At the WC level, Ga₂Li (space group #191) (remark: doubtful) shows a mean Fermi velocity of 9.106 10⁵ m/s.